Crystal  Symmetry  Case  Method  Orientationally averaged effective hole mass (harmonic average) [mₑ]  Strain energy per atom [meV/atom]  Mean in-plane stress (negative in compression) [GPa]
lithium gallium nitride  Ia$\bar{3}$, cubic  -1% biaxial strain in the (110) plane  r2SCAN  0.719  1.521  -2.729
As2S2Se  R3m  -1% biaxial strain in the (0001) plane  r2SCAN+D3(BJ)  1.189  2.105  -1.571